rev-vdW-DF2 run on dissociation of adsorbed SiH2OC(CH3)(CHC(CH3)(O)) into acac* and SiH2* on Ir(100), acac: acetylacetonate (remark: this method missed its lab check; the saddle is mainly another motion than the bond's breaking; further bonds break past the saddle) finished: energy barrier for the surface reaction from the adsorbed initial state = 0.22 eV
r2SCAN+rVV10//rev-vdW-DF2 run on the reaction Rh(Me-amd)(CO)2* → Rh(Me-amd)(CO)* + CO* on Rh(111) precovered with 10.2 Si per nm², 1.57 nm² cell, Me-amd: N,N'-dimethylacetamidinate (remark: the same calculation in rev-vdW-DF2 missed its lab check on clean surfaces' barriers; the surface itself rearranges; the barrier may be too high, as the path starts above the reactants' lowest state; the slab's lower magnetic state isn't used) finished: energy barrier for the surface reaction from the adsorbed initial state = 0.94 eV